Crystal  Space group  System  Method  Remark  Result
SiHCl₃* → SiCl₃* + H* on Mo-precovered, Si-terminated tetragonal MoSi₂(112) (19.4 Mo/nm²)  -  lateral cell area: 1.24 nm²  harmonic transition-state theory on RPBE//rev-vdW-DF2  the path may rise further; only an estimate, as no saddle converged; may be too fast, as any rise to the separated fragments isn't counted; further bonds break past the saddle  log10 of the reactive sticking probability at 300 °C -7.2
amorphous multicomponent oxide with In, Ga and Zn cations in a mole ratio of 2:3:1  -  O atom (bonded to 1 In, 1 Ga and 1 Zn; 3.39 Å from the defect) at an O vacancy (charge 0; the missing O was bonded to 3 In; nearest metals In at 1.8 Å, In at 2.0 Å, In at 2.5 Å, Zn at 3.4 Å and Ga at 3.5 Å)  HSE06 on r2SCAN geometries  such values missed their lab check; a learned potential made the glass  ¹⁷O quadrupolar coupling constant C_Q 3.82 MHz
SiH3CH3 adsorbed on Si-terminated IrSi(011) (axes b < a < c) precovered with 2.5 CH2CHCH2 per nm²  -  lateral cell area: 1.57 nm²  r2SCAN+rVV10//rev-vdW-DF2  the same calculation in rev-vdW-DF2 missed its lab check on clean surfaces; it may split as it lands  change in adsorption energy relative to the clean surface (positive = weaker binding) 0.18 eV
α-cristobalite SiO2(101) with 4.9 single silanols per nm²  -  band of the Si-O stretch of O bonded to Hf and Si (mixed with the Hf-O stretch of O bonded to Hf and Si; one mode per cell) at the reacting site after the step O-HfBr3* + H → O-HfBr2* + HBr (earlier: HfBr4 binds at O-H and loses Br as HBr), 1.6 nm² cell  r2SCAN+rVV10  not checked against measurements; the product may have lower forms  per-cell infrared absorption intensity for light polarized normal to the surface 300 km/mol
(Sr, Ti)-codoped w-GaN with Sr on 25% and Ti on 25% of cation sites  -  zero pressure, one Ga₂₄Sr₁₂Ti₁₂N₄₈ SQS  r2SCAN  not checked against measurements  k_t^2 4.2 %
gaseous SiMe2(OSiMe3)2  -  name: octamethyltrisiloxane  G0W0@ωB97X-D3(BJ)//ωB97X-D3(BJ)  not checked against measurements  binding energy of the occupied level numbered 18 from the HOMO, degenerate sets counted once 22.0 eV; binding energy of the occupied level numbered 19 from the HOMO, degenerate sets counted once 22.8 eV; binding energy of the occupied level numbered 20 from the HOMO, degenerate sets counted once 23.0 eV; binding energy of the occupied level numbered 21 from the HOMO, degenerate sets counted once 29.7 eV; binding energy of the occupied level numbered 22 from the HOMO, degenerate sets counted once 30.4 eV
elementary step cyclo[CCHCHCHCHCH]* + O* -> cyclo[CCCHCHCHCH]* + OH* on the Ir(100) surface  -  -  harmonic transition-state theory on r2SCAN+rVV10//rev-vdW-DF2  the same calculation in rev-vdW-DF2 missed its lab check on barriers; the barrier may be too low, as DFT didn't follow the whole path  log10 of the forward rate constant in s⁻¹ at 200 °C, per site at unit coverages 5.5; log10 of the forward rate constant in s⁻¹ at 300 °C, per site at unit coverages 6.8; log10 of the forward rate constant in s⁻¹ at 400 °C, per site at unit coverages 7.8; log10(k_rev/s⁻¹) at 300 °C, per site at unit coverages 3.4
gaseous Ti(NH2)F3  -  -  ωB97X-D3(BJ)  -  permanent dipole moment 2.88 D
interstitial F at the coincidence interface of tetragonal MoSi2(110) with N-terminated wurtzite AlN(000-1)  -  A = 0.71 nm² per solute, coincidence lattice of 4:9 surface meshes, azimuthal rotation 0.1°, AlN strained by -2.8% and -3.1%  r2SCAN  this method missed its lab check; an idealized interface, with no sites tried inside the AlN; a lower, rearranged form isn't counted; a lower, rearranged form on a fracture surface isn't counted; the conductor would break within itself first; the fracture surfaces are metastable  free-surface minus interface segregation energy per solute atom (Rice-Wang, negative = embrittling), with the solute on the MoSi₂ fracture surface -0.99 eV; solute-induced change in the work of separation per unit area, with the solute left on the MoSi₂ fracture surface -0.22 J/m2
non-crystalline InGaZnO₄  -  reaction Ga-O + H2O → Ga-OH + H-O of one molecule with one Ga-O bond, at a 1.87 Å Ga–O bond taken as representative, attacked Ga coordinated to 5 O, leaving O to 1 Ga, 2 Zn and 1 In at angles of 103°, 106° and 131° to the bond  r2SCAN+rVV10  not checked against measurements; a learned potential made the glass; other bonds change too; the search is unsure in glasses with a metal  energy of the molecular precursor state relative to the gas-phase molecule plus the empty glass -0.32 eV
beta-Ga₂O₃ (010) (clean surface)  -  C atom (bonded to O and 2 C, and to O of the surface) of intact adsorbed acetylacetone (enol), coverage 0.73 × 10¹⁴ cm⁻²  HSE06 ΔSCF on r2SCAN+rVV10 geometries  its lab check passed, but had no case like this; the surface is metastable, as it has a lower form; at best metastable, as a reacted form is lower; a bond of the surface opens  C 1s BE (vs. E_vac of the adsorbate-free surface, one-point calibration to experiment) 293.28 eV
amorphous multicomponent oxide with In, Ga and Zn cations in a mole ratio of 5:1:6  -  In atom (bonded to 6 O; 3.68 Å from the defect) at an O vacancy (charge +2; the missing O was bonded to 1 In, 1 Ga and 2 Zn; nearest metals Zn at 1.9 Å, Zn at 2.2 Å, Ga at 2.4 Å, In at 2.6 Å and Zn at 3.1 Å)  HSE06 on r2SCAN geometries  such values missed their lab check, which had only other elements; a learned potential made the glass  quadrupole coupling constant C_Q of ¹¹⁵In 291 MHz
amorphous In-Zn mixed oxide with a molar In-to-Zn ratio of 2:1  -  O atom (bonded to 3 In and 1 Zn; 3.27 Å from the defect) at an O vacancy holding one H (charge -1; as H on metal; the missing O was bonded to 4 In; nearest metals In at 2.0 Å, In at 2.2 Å, In at 2.3 Å, In at 2.6 Å and Zn at 3.5 Å)  LAK on r2SCAN geometries  such values missed their lab check; a learned potential made the glass; it may ionize in a larger cell; metals trap two of the electrons, and in HSE06 such forms are almost never as stable as charge +1; the sign means little, as η is near 1  ¹⁷O quadrupolar coupling constant C_Q 1.57 MHz
HfSiO4  I41/amd  P on Si's site next to a vacancy of O, charge 0, spin 1/2, about Cs symmetry, nucleus: P with 3 O at 1.61 to 1.64 Å, part of the defect, 3.06 Å from the atom with the most spin  r2SCAN on HSE06 geometries  this charge is never the stable one; the isotropic part lacks core polarization  A_iso(³¹P) 1139 MHz; ³¹P anisotropic hyperfine coupling constant b (A∥ = a + 2b) 38.5 MHz
bare Pt(111)  -  ordered monolayer of the alkyne C14H26 (R-C≡CH → RCC* + ½ H2, R = dodecyl), 5 molecules per nm², 1 per cell  BEEF-vdW on rev-vdW-DF2 geometries  not checked against measurements  energy of reaction per attached molecule starting from the unfunctionalised substrate and the gas (negative if downhill) -1.19 eV; WF of the uncoated surface 5.92 eV
GaN  -  nearest-neighbor As(N)–F(N) pair, charge +1, spin 1/2, about C1 symmetry, nucleus: F with 3 Ga at 1.99 to 2.29 Å, part of the defect, 2.54 Å from the atom with the most spin  HSE06  this charge is never the stable one; in a test radical the isotropic part was over 25% off the all-electron value  isotropic ¹⁹F hyperfine coupling constant 968 MHz; anisotropic ¹⁹F hyperfine constant b (A∥ = a + 2b) 100 MHz
NbC  Fm-3m  Cr on Nb's site  RPBE on r2SCAN geometries  not checked against measurements; the ideal crystal is unstable in this method  solution energy of Cr relative to bulk Cr and bulk Nb 1.78 eV
pristine Cu(110)  -  ordered monolayer of the thiol C12H26S (R-SH → RS* + ½ H2, R = dodecyl), 3.72 × 10¹⁴ molecules/cm², 1 per cell  r2SCAN+rVV10 on rev-vdW-DF2 geometries  not checked against measurements; without the metal adatoms that real thiolates bind; a thicker slab binds a little more weakly  energy of reaction per attached molecule starting from the unfunctionalised substrate and the gas (negative if downhill) -2.58 eV
reaction Sc(Me-amd)3* → Sc(CH3NC(CH3)NCH2)(Me-amd)2* + H* on Al/Sc-terminated Al3Sc(111) precovered with 6.9 CH3 per nm²  -  2.03 nm² cell, Me-amd: N,N'-dimethylacetamidinate  r2SCAN+rVV10//rev-vdW-DF2  the same calculation in rev-vdW-DF2 missed its lab check on clean surfaces' barriers; it binds differently on the clean surface  ΔE_TS relative to the clean surface (gas-phase reference for both) 2.40 eV
P on Si's site near the interface of SiO2 on Si0.75Ge0.25(001) strained to Si  -  within a-SiO₂, 1.1 Å beyond interface 1, first shell of 4 O  HSE06  one site in one model; one charge is only metastable; this method missed its lab check; includes rebonding  mass-weighted distortion ΔQ (+1/0) 14.0 amu^½ Å
amorphous Ga-Zn oxide (Ga:Zn = 1:1)  -  O atom (bonded to 2 Ga and 1 Zn; 3.45 Å from the defect) at an O vacancy (charge 0; the missing O was bonded to 2 Ga and 1 Zn; nearest metals Zn at 1.4 Å, Ga at 1.7 Å, Ga at 3.0 Å, Ga at 3.1 Å and Ga at 3.4 Å)  r2SCAN  such values missed their lab check; a learned potential made the glass  ¹⁷O quadrupolar coupling constant C_Q 5.29 MHz; η_Q 0.23
bare Re(0001)  -  ordered monolayer of the amine C4H11N (R-NH2 → RNH2*, R = butyl), 3.81 molecules per nm², 1 per cell  BEEF-vdW on rev-vdW-DF2 geometries  not checked against measurements  energy of reaction per attached molecule starting from the unfunctionalised substrate and the gas (negative if downhill) -0.89 eV; WF of the uncoated surface 5.24 eV
Mn substituting for Ni at the (011) twin boundary in MnP-type NiSi  -  1.51 solute atoms per nm²  PBEsol  the functionals differ on the solute's moment  magnetic moment of the Mn solute 0.45 μ_B
amorphous SiOCN with 11 at.% H (Si₄₀O₄₀N₁₈C₁₀H₁₄ model)  -  reaction Si-O + CH3OH → Si-OCH3 + H-O of one molecule with one Si-O bond, at a typical Si–O–Si linkage of 130°, breaking bond 1.62 Å, target Si bonded to 2 O and 2 N, leaving O to 2 Si  PBE0-D3(BJ) on r2SCAN+rVV10 geometries  the same calculation in r2SCAN+rVV10 missed its lab check on reaction energies; the glass is a bond-switching model  reaction energy relative to the gas-phase molecule and the pristine glass (negative = exothermic) 1.21 eV